| crystal | space group | case | functional | remark | result |
|---|---|---|---|---|---|
| cubic V₇Ge(201) slab | Pm-3 | - | r²SCAN | - | surface energy σ 2.78 J/m² |
| Ti6GaGe | P-6m2 | (0001) surface | the study of adsorption in HSE06+D4 (starting from r2SCAN's structures) | on one of two sides that nearly tie | E_ads(H) from HSE06+D4 -1.60 eV; E_ads(S) from HSE06+D4 -3.77 eV; HSE06-D4 adsorption energy of H relative to that of S 2.17 eV |
| cubic Cu₃TaTe₄ (copper tantalum telluride) | P-43m | - | the study of doping limits (r2SCAN, against HSE06's band edges) | - | n-type Fermi-level pinning position below the conduction band edge 0.27 eV; E_pin(p-type) − E_VBM -0.41 eV; lower of the n-type and p-type doping limits -0.41 eV |
| monoclinic CuMnInSe₃ | Cm | - | r2SCAN+rVV10 | - | bulk elastic modulus 61 GPa |
| ZrNbO4 | C2/m | - | r²SCAN | - | computed E_gap 0.30 eV |
| CsCl-type LaCd | - | - | r²SCAN | - | magnetic moment 0.23 Bohr magnetons per atom |
| triclinic Ba₂Zr₃WF₂₀ | P1 | - | r²SCAN | - | ρ_calc 4.66 g/cc; E_hull (compound itself excluded from the hull) 36 meV/atom; atomization energy per atom 5.63 eV per atom |
| orthorhombic CaGaO(BO₃) | Ccc2 | - | HSE | - | smallest HSE06 direct gap between the first and second conduction bands near the band edge (up to 5 eV) 1.99 eV |